GdCoPb5 [P4/mmm] (constrained to the GdCoIn5 lattice) was studied in PBEsol+U+SOC, where its density of states within about 0.2 eV of the Fermi energy equals 0.597 states/eV per atom, its maximum spin magnetic moment on a single atom equals 6.900 Bohr magnetons and its largest orbital moment magnitude on any atom equals 0.053 Bohr magnetons.
Cu2MoSe4 [I-42m] (strained +1.2% in shear between [100] and [001]) was studied in DFT (r2SCAN), where its theoretical VBM–CBM gap equals 1.0 eV.
Within GAM, BiSe2 (bismuth diselenide) [C2/m] (-3.6% strain applied along the [010] axis) is found to have a theoretical VBM–CBM gap of 0.8 eV.
Ba2Pt2Au2BiAsSb2 [Pm] was studied in DFT (r2SCAN), where its E_f equals -0.8 eV per atom.
Within DFT (PBEsol), Ti4Pd3Au [Pm] is found to have a volume of 15 Å^3/atom.
Ca3Cu3Ga6Sn2Si [C2] (at 3 GPa) was studied in DFT-LDA, where its density of states within about 0.4 eV of the Fermi energy equals 0.234 states/eV per atom.
NaAgI6 [P-1] was studied in DFT (PBEsol), where its lowest zone-centre optic mode frequency (negative when imaginary) equals 13.16 cm-1.
C3H6N8 [P-1] was studied in HSE06+D3(BJ), where its theoretical VBM–CBM gap equals 5.2 eV.
Within vdW-DF-C09, IrNi4 [Immm] is found to have a magnetic moment per atom of 0.4 μB per atom.
Measurements on unstrained Co3Sn2S2 (shandite, R-3m) find a saturation moment per atom of 0.124 μB (single crystal). Co3Sn2S2 [R-3m] (-0.5% (10-10) biaxial strain) was studied in vdW-DF2, where its magnetic moment per atom equals 0.1 μB per atom.
Fe3GaTl2 [P4/mmm] was studied in MACE-MPA-0 (machine-learned potential), where its elastic constant C44 equals 25.51 GPa, its Poisson's ratio (Voigt–Reuss–Hill average) equals 0.408, its isotropic aggregate V_P equals 2.769 km s⁻¹, its transverse wave speed c_T in a polycrystalline solid equals 1.091 km s⁻¹ and its θ_D from elastic constants equals 144.1 K.
anti-CdI2-type tantalum hemicarbide (strained +1.12% in shear between [1-100] and [0001]) was studied in DFT-LDA (remark: doubtful), where its ⟨v_F⟩ equals 3.993 10⁵ m/s.